Simulation summary

Calculations on orthorhombic CaYAgTe3 [Cmcm] with DFT-PBEsol (remark: doubtful) yield an average high-frequency dielectric constant of 10.67 and a long-wavelength refractive index n∞ averaged over polarisation directions of 3.267.

Calculations on rhombohedral Lu2BiSbO6 [R3] (-0.5% (0001) biaxial strain) with SCAN0 yield a calculated band gap of 4.89 eV.

Calculations on hexagonal TaTiGe [P-62m] with HISS yield a calculated band gap of 0.00 eV.

With BEEF-vdW, we obtain for monoclinic La3PS2 [C2/m] a DOS within ~0.4 eV of EF of 0.538 states/eV per atom.

Calculations on rhombohedral TaIrCoAl [R3m] with DFT (LDA) yield a maximum local spin moment of 1.130 μ_B.

With DFT-HSE06, we obtain for Ti5Pt [Cmmm] a volume per atom of 16.3 A^3/atom.

With MACE-MPA-0 (machine-learned potential), we obtain for orthorhombic Sn4N [Cmmm] (remark: without LO-TO splitting) a maximum zone-center phonon frequency (no LO-TO splitting) of 225 1/cm.

Calculations on Na4H2O2BrCl [Pm] with SevenNet-0 (machine-learned potential) yield a G_Hill of 8.36 GPa, a Hill Young's modulus EH of 22.23 GPa, a largest normal-mode wavenumber at the simulation cell's Brillouin-zone center of 3668 1/cm, an enthalpy of mixing ΔH_mix from the P21/m end members Na2HOBr and Na2HOCl of 2.170 meV/atom, a Poisson's ratio from the Hill-averaged bulk and shear moduli of 0.330 and an aggregate compressional wave velocity VP of 3.703 km s⁻¹.

Calculations on orthorhombic ordered Ta0.5Nb0.5Bi [Pmm2] (-1% (010) biaxial strain) with PET-MAD-S 1.6 (machine-learned potential) yield an E_strain of 2.302 meV/atom and a mean biaxial stress (tension positive) of -1.616 GPa.

With DFT-HSE06, we obtain for NaCd2InBr6 [R3] a calculated band gap of 1.78 eV.

With PET-OMAD-S (machine-learned potential), we obtain for cubic Ca6Mg2O [Fm-3m] (remark: without LO-TO splitting) a maximum zone-center phonon frequency (no LO-TO splitting) of 253 1/cm.

Calculations on monoclinic Y2Co2RhSi [C2/m] with DFT-HSE06 yield a calculated band gap of 0.00 eV.

With DFT-HSE06, we obtain for hexagonal Sr2PdGa3 [P-6m2] an elastic constant C33 of 40.34 GPa, an elastic constant C44 of 25.71 GPa, a Poisson's ratio from the Hill-averaged bulk and shear moduli of 0.313, an aggregate compressional wave velocity VP of 3.644 km s⁻¹, a transverse wave speed cT in a polycrystalline solid of 1.901 km s⁻¹ and a ΘD (elastic) of 215.7 K.

Calculations on tetragonal LaLi5F8 [I-4m2] with DFT-PBEsol (remark: doubtful) yield an orientationally averaged effective hole mass (harmonic average) of 3.861 m_e.

With PET-OMat-S (machine-learned potential), we obtain for cubic boron phosphide (under +1.5% shear between [001] and [110]) an E_strain of 1.471 meV/atom and a shear stress τ of 2.600 GPa.

Calculations on tetragonal Sn2C [I-4m2] with PET-MAD-S 1.6 (machine-learned potential) yield a volume per atom of 21.6 A^3/atom.

With DFT-PBEsol, we obtain for rhombohedral LaLuS2 [R-3m] a DOS within ~0.2 eV of EF of 0.449 states/eV per atom, an average Fermi velocity of 6.448 10⁵ m/s, a G_Hill of 51.23 GPa, a Hill Young's modulus EH of 130.8 GPa, an elastic constant C11 of 162.8 GPa and an elastic constant C12 of 42.98 GPa.

With DFT-r2SCAN, we obtain for orthorhombic Nb3Fe3Ni3In2Ga [Imm2] a formation energy of -0.11 eV per atom.

With PET-OMAD-S (machine-learned potential), we obtain for hexagonal HfGe [P63/mmc] (hexagonal wurtzite as starting point) a ΔE (vs. Fm-3m phase) of 475.1 meV/atom.

With DFT-r2SCAN, we obtain for tetragonal ordered Sn0.5Ge0.5S2 [I-4] (+1.5% (100) biaxial strain) a volume per atom of 27.1 A^3/atom.

With MACE-MPA-0 (machine-learned potential), we obtain for cubic Pb3SnO [Pm-3m] a Poisson's ratio from the Hill-averaged bulk and shear moduli of 0.376, an aggregate compressional wave velocity VP of 3.012 km s⁻¹, a transverse wave speed cT in a polycrystalline solid of 1.341 km s⁻¹ and a ΘD (elastic) of 151.9 K.

With DFT-PBEsol, we obtain for PtAuAg2 [P4mm] a bulk resistivity × MFP, directional mean of 9.243 10⁻¹⁶ Ω m², a product of resistivity and electron mean free path in the ab plane of 8.277 10⁻¹⁶ Ω m², a ρλ along the c-axis of 12.06 10⁻¹⁶ Ω m², a Poisson's ratio from the Hill-averaged bulk and shear moduli of 0.382, an aggregate compressional wave velocity VP of 3.774 km s⁻¹ and a transverse wave speed cT in a polycrystalline solid of 1.648 km s⁻¹.

Calculations on Zr2Ti3VO2 [Imm2] (-3.6% uniaxial strain along [010], other dimensions held) with DFT-r2SCAN yield a lowest optical-branch frequency at the BZ center (negative for an imaginary mode) of 151.4 1/cm.

Calculations on cubic AuInPd [F-43m] with SevenNet-0 (machine-learned potential) (remark: doubtful: the cell and its end members may not have kept one structure) yield an enthalpy of mixing ΔH_mix from the Fm-3m end members AuIn2 and AuPd2 of -198.0 meV/atom.

With DFT-r2SCAN, we obtain for tetragonal Pd2PtCu [P4/mmm] a volume per atom of 14.2 A^3/atom.

With SOGGA, we obtain for trigonal Ga7AlN5As3 [P3m1] (-3% (0001) biaxial strain) a volume per atom of 14.2 A^3/atom.

With DFT-r2SCAN, we obtain for tetragonal MgAg2GeSe4 [I-4] (+1.6% uniaxial strain parallel to [100]) (remark: without LO-TO splitting) a maximum zone-center phonon frequency (no LO-TO splitting) of 282 1/cm.

Calculations on orthorhombic CaCdCu4O6 [Pmm2] (+3% (100) biaxial strain) with DFT-PBEsol yield a volume per atom of 12.4 A^3/atom.

With PET-OMat-S (machine-learned potential), we obtain for trigonal ScZr2N3 [P-3m1] a lowest optical-branch frequency at the BZ center (negative for an imaginary mode) of 140.3 1/cm.

Calculations on tetragonal HfZr3V4N4 [I4mm] with DFT-r2SCAN (remark: without LO-TO splitting) yield a maximum zone-center phonon frequency (no LO-TO splitting) of 543 1/cm.

Calculations on hexagonal WMo5C6 [P-6m2] with DFT-PBEsol yield a DOS within ~0.4 eV of EF of 0.219 states/eV per atom, a G_Hill of 261.9 GPa, a Hill Young's modulus EH of 638.7 GPa, an elastic constant C11 of 664.2 GPa, an elastic constant C12 of 229.9 GPa and an elastic constant C13 of 183.7 GPa.

Calculations on monoclinic Li3AsSe3S [Cm] with PET-MAD-S 1.6 (machine-learned potential) yield an incompressibility of 29 GPa.